Calculated properties

Task: estimate the PBEsol result for Gd on In's site in bixbyite In2O3 (space group Ia-3) (C2-symmetric In site, neutral).
Answer: on-site force constant of Gd (softest direction) 14.2 eV/Å², on-site force constant of Gd (intermediate direction) 17.1 eV/Å² and on-site force constant of Gd (stiffest direction) 18.5 eV/Å²